First-principles data

With r²SCAN, we obtain for a Zn atom (bonded to 5 O; to 4 O without the defect; 2.52 Å from the defect) at interstitial H (charge -1; as a hydroxyl; nearest metals Ga at 2.3 Å, Zn at 2.4 Å, Zn at 2.5 Å, Zn at 2.6 Å and Zn at 2.6 Å) in a-InGaZnO (In:Ga:Zn = 1:3:6) (remark: such values missed their lab check; a learned potential made the glass; metals trap two of the electrons, and in HSE06 such forms are almost never as stable as charge +1; includes a lasting rearrangement of the glass) a quadrupole coupling C_Q of ⁶⁷Zn of 12.6 MHz and a field-gradient asymmetry η of 0.14.
Calculations on a Zn atom (bonded to 4 O; 2.42 Å from the defect) (the higher in coupling of 2 such) at interstitial H (charge +1; as a hydroxyl; nearest metals In at 2.3 Å, Zn at 2.4 Å, Zn at 2.4 Å, Ga at 2.7 Å and In at 2.8 Å) in amorphous InGaZnO4 (cooled at 3 K/ps) with LAK on r2SCAN geometries (remark: such values missed their lab check; a learned potential made the glass; includes a lasting rearrangement of the glass) yield a quadrupole coupling C_Q of ⁶⁷Zn of 20.6 MHz.
Calculations on a Zn atom (neighbours O at 1.87, 2.03 and 2.24 Å; H at 1.60 Å; nearest metal Ga at 2.69 Å; 1.6 Å from the defect) at interstitial H (charge -1; as H on metal; nearest metals Zn at 1.6 Å, Zn at 1.7 Å, Zn at 2.9 Å, Ga at 3.2 Å and In at 3.5 Å) in a-InGaZnO (In:Ga:Zn = 1:1:4) with LAK on r2SCAN geometries (remark: such values missed their lab check; a learned potential made the glass; usually not the lowest form at this charge; includes a lasting rearrangement of the glass) yield a quadrupole coupling C_Q of ⁶⁷Zn of 31.4 MHz and a field-gradient asymmetry η of 0.83.
Calculations on a Zn atom (bonded to 4 O; 3.82 Å from the defect) at interstitial H (charge +1; as a hydroxyl; nearest metals Ga at 2.4 Å, Ga at 2.4 Å, Ga at 2.9 Å, Ga at 3.1 Å and Ga at 3.7 Å) in amorphous Ga-Zn oxide (Ga:Zn = 1:1) with HSE06 on r2SCAN geometries (remark: such values missed their lab check; a learned potential made the glass) yield a quadrupole coupling C_Q of ⁶⁷Zn of -13.9 MHz.
Calculations on a Zn atom (bonded to 3 O and 1 H; to 5 O without the defect; 1.76 Å from the defect) at an O vacancy holding one H (charge +1; as H on metal; the missing O was bonded to 1 In and 3 Zn; nearest metals Zn at 1.9 Å, Zn at 2.0 Å, Zn at 2.1 Å, Zn at 2.7 Å and In at 3.0 Å) in amorphous In-Zn oxide (In:Zn = 1:1) with r²SCAN (remark: such values missed their lab check; a learned potential made the glass; includes a lasting rearrangement of the glass) yield a quadrupole coupling C_Q of ⁶⁷Zn of 16.8 MHz and a field-gradient asymmetry η of 0.32.
Calculations on a Zn atom (bonded to 4 O; 2.84 Å from the defect) at an O vacancy holding two H (charge +2; as one H on metal and a hydroxyl; the missing O was bonded to 3 In and 1 Zn; nearest metals Zn at 2.1 Å, In at 2.1 Å, In at 2.2 Å, In at 2.7 Å and Zn at 2.8 Å) in amorphous InZnO_x (In/Zn = 1/3) with r²SCAN (remark: such values missed their lab check; a learned potential made the glass; the sign means little, as η is near 1) yield a quadrupole coupling C_Q of ⁶⁷Zn of 16.4 MHz and a field-gradient asymmetry η of 0.97.
Calculations on a Zn atom (bonded to 4 O; to 5 O without the defect; 3.66 Å from the defect) at interstitial H (charge +1; as a hydroxyl; nearest metals Zn at 2.3 Å, In at 2.3 Å, Zn at 2.4 Å, Ga at 2.7 Å and Zn at 3.0 Å) in amorphous In-Ga-Zn oxide (In:Ga:Zn = 2:1:3) with HSE06 on r2SCAN geometries (remark: such values missed their lab check; a learned potential made the glass) yield a quadrupole coupling C_Q of ⁶⁷Zn of -19.6 MHz.
Calculations on a Zn atom (bonded to 6 O at 2.04 to 2.25 Å) in a-InGaZnO (In:Ga:Zn = 1:1:2) (defect-free, melt-quenched sample 3) with r²SCAN (remark: such values missed their lab check; a learned potential made the glass) yield a quadrupole coupling C_Q of ⁶⁷Zn of 8.6 MHz and a field-gradient asymmetry η of 0.65.
Calculations on a Zn atom (bonded to 4 O; 2.84 Å from the defect) at interstitial H (charge -1; as a hydroxyl; nearest metals In at 2.3 Å, Zn at 2.5 Å, In at 2.6 Å, Zn at 2.8 Å and In at 2.9 Å) in amorphous In-Ga-Zn oxide (In:Ga:Zn = 4:2:3) with r²SCAN (remark: such values missed their lab check; a learned potential made the glass; metals trap two of the electrons, and in HSE06 such forms are almost never as stable as charge +1; includes a lasting rearrangement of the glass) yield a quadrupole coupling C_Q of ⁶⁷Zn of 28.6 MHz and a field-gradient asymmetry η of 0.66.
Calculations on a Zn atom (bonded to 4 O at 1.94 to 2.09 Å) in amorphous In-Ga-Zn oxide (In:Ga:Zn = 2:1:1) (defect-free, quenched sample 5) with HSE06 on r2SCAN geometries (remark: such values missed their lab check; a learned potential made the glass) yield a quadrupole coupling C_Q of ⁶⁷Zn of 21.3 MHz.
Calculations on a Zn atom (bonded to 4 O; 2.79 Å from the defect) at interstitial H (charge -1; as H on metal; nearest metals Ga at 1.6 Å, Zn at 2.0 Å, Zn at 2.8 Å, Zn at 2.9 Å and Zn at 3.1 Å) in amorphous GaZnO_x (Ga/Zn = 1/5) with HSE06 on r2SCAN geometries (remark: such values missed their lab check; a learned potential made the glass; usually not the lowest form at this charge; includes a lasting rearrangement of the glass) yield a quadrupole coupling C_Q of ⁶⁷Zn of -8.0 MHz.
With r²SCAN, we obtain for a Zn atom (bonded to 4 O; 3.71 Å from the defect) at an O vacancy holding two H (charge 0; as two H on metals; the missing O was bonded to 1 In, 1 Ga and 2 Zn; nearest metals Zn at 1.7 Å, Ga at 1.9 Å, Zn at 2.3 Å, In at 2.4 Å and Zn at 3.5 Å) in a-InGaZnO (In:Ga:Zn = 1:3:2) (remark: such values missed their lab check; a learned potential made the glass) a quadrupole coupling C_Q of ⁶⁷Zn of 31.1 MHz and a field-gradient asymmetry η of 0.32.
Calculations on a Zn atom (bonded to 4 O; 3.65 Å from the defect) at an O vacancy holding one H (charge +1; as H on metal; the missing O was bonded to 3 In and 1 Zn; nearest metals Zn at 2.1 Å, In at 2.1 Å, In at 2.6 Å, In at 3.1 Å and In at 3.2 Å) in amorphous InZnO_x (In/Zn = 1/2) with HSE06 on r2SCAN geometries (remark: such values missed their lab check; a learned potential made the glass) yield a quadrupole coupling C_Q of ⁶⁷Zn of 19.5 MHz.
With HSE06 on r2SCAN geometries, we obtain for a Zn atom (bonded to 5 O; 3.66 Å from the defect) at an O vacancy holding two H (charge 0; as two H on metals; the missing O was bonded to 1 In, 1 Ga and 1 Zn; nearest metals Zn at 1.9 Å, Ga at 1.9 Å, In at 2.3 Å, Zn at 3.4 Å and Zn at 3.5 Å) in a-InGaZnO (In:Ga:Zn = 5:1:6) (remark: such values missed their lab check; a learned potential made the glass) a quadrupole coupling C_Q of ⁶⁷Zn of -25.4 MHz.
Calculations on a Zn atom (bonded to 4 O; 2.39 Å from the defect) at interstitial H (charge -1; as a hydroxyl; nearest metals Ga at 2.3 Å, Zn at 2.4 Å, Ga at 2.5 Å, Ga at 2.6 Å and Ga at 2.7 Å) in amorphous GaZnO_x (Ga/Zn = 5/1) with r²SCAN (remark: such values missed their lab check; a learned potential made the glass; metals trap two of the electrons, and in HSE06 such forms are almost never as stable as charge +1; includes a lasting rearrangement of the glass) yield a quadrupole coupling C_Q of ⁶⁷Zn of 21.6 MHz and a field-gradient asymmetry η of 0.52.
With r²SCAN, we obtain for a Zn atom (bonded to 4 O at 1.95 to 2.15 Å) in a-InGaZnO (In:Ga:Zn = 3:1:1) (defect-free, melt-quenched sample 4) (remark: such values missed their lab check; a learned potential made the glass) a quadrupole coupling C_Q of ⁶⁷Zn of 26.8 MHz and a field-gradient asymmetry η of 0.55.
With HSE06 on r2SCAN geometries, we obtain for a Zn atom (with a share of the trapped electrons; neighbours O at 1.94, 2.00 and 2.04 Å; nearest metal Zn at 2.46 Å; 4.22 Å from the defect) at interstitial H (charge -1; as a hydroxyl; nearest metals Ga at 2.4 Å, Zn at 2.4 Å, Zn at 2.6 Å, Zn at 2.7 Å and Zn at 2.9 Å) in amorphous In-Ga-Zn oxide (In:Ga:Zn = 2:1:2) (remark: such values missed their lab check; a learned potential made the glass; metals trap two of the electrons, and in HSE06 such forms are almost never as stable as charge +1; includes a lasting rearrangement of the glass) a quadrupole coupling C_Q of ⁶⁷Zn of -15.3 MHz and a field-gradient asymmetry η of 0.72.